MgSnF₆ (P312, No. 149)
functional: DFT-HSE06
heat of formation: -3.01 eV/atom

Cu2CoI4 (Fmm2), +2.25% biaxial strain in the (001) plane, other dimensions held
functional: DFT-HSE06
largest atomic spin magnetic moment: 2.572 Bohr magnetons
median photon energy hν for optical transitions: 7.825 eV

Y₂AlCo₃ (R3̄m, No. 166)
functional: N12
mean density of states in a window of roughly ±0.2 eV centred on E_F: 0.852 states/eV per atom

Sn5S2SeTe2 (R-3m), +1.6% biaxial strain in the (0001) plane
functional: DFT-r2SCAN
unit-cell edge length a: 4.373 Å
unit-cell parameter c: 51.51 Å
density: 5.792 g/cc
average nearest-neighbor distance: 3.020 Å
shortest Sn–neighbor distance in the first coordination shell: 2.953 Å
longest center-to-vertex distance in the Sn coordination polyhedron: 3.168 Å